Calculated properties

With DFT (r2SCAN), we obtain for monoclinic copper germanium sulfide a ρ of 4.48 g/cm3, a decomposition energy (negative if stable) of 9 meV/atom and a cohesive energy of 3.83 eV per atom. When it is measured, the density is 4.36 g/cm³.
With hybrid DFT (HSE06), we obtain for lead selenide (No. 141) a calculated minimum direct band gap of 1.11 eV. Measurements on PbSe (rocksalt, Fm-3m) find a smallest direct gap of 0.29 eV (300 K, direct).
Calculations on RbScS2 (R-3m) with hybrid DFT (HSE06) yield a κph at room temperature along the most thermally conductive direction, from the BTE at the HSE06 level of 5.19 W/m·K.
Calculations on Lu2ZrS5 (Pnma) with hybrid DFT (HSE06) yield a calculated minimum direct band gap of 2.16 eV.
With hybrid DFT (HSE06), we obtain for Pb2HfTiO6 (No. 160) a ΔHf of -2.45 eV per atom.
Calculations on the (122) surface of ZnBeS2 (No. 31) with DFT (r2SCAN) yield a surface formation energy of 0.58 J m⁻².
With DFT (r2SCAN), we obtain for BeAl2Ta2O9 (No. 167) a ΔHf of -3.12 eV per atom.
Calculations on NaCaBi (No. 194) (temperature: 300) with Boltzmann equation in PET-MAD, on a structure that the potential relaxed and DFT didn't yield an average lattice thermal conductivity at room temperature from the Boltzmann transport equation with a machine-learned potential of 1.16 W/m·K, a phonon thermal conductivity in the direction of highest conductivity at room temperature from Boltzmann transport calculations with an ML potential of 1.56 W/m·K, a κL along the lowest-κ direction at room temperature (MLIP, BTE) of 0.96 W/m·K, an anisotropy factor κ_lat(max)/κ_lat(min) at room temperature from the BTE with MLIP force constants of 1.62, a direction-averaged LTC in the isotopically pure limit at room temperature (MLP-based phonon BTE) of 1.16 W/m·K and a MLIP-BTE average phonon linewidth normalized by frequency at room temperature of 5.10 %.
With DFT (r2SCAN), we obtain for Mg2CdZnS4 (No. 121) a ρ of 3.29 g/cm3, a decomposition energy (negative if stable) of 20 meV/atom and a cohesive energy of 3.48 eV per atom.
Calculations on NbTcS4 (Pmma) with HSE06+D3 yield a net magnetization of 0.00 μ_B/atom.
With r2SCAN+U, we obtain for Sr2VO4 (No. 33) a modulus of rigidity (G) of 40 GPa and an elastic modulus (E) of 103 GPa.
Calculations on Pd4Si (No. 65) with anisotropic Eliashberg theory in r2SCAN yield a Tc (anisotropic Eliashberg, r2SCAN, any SOC correction included) of 0.0 K.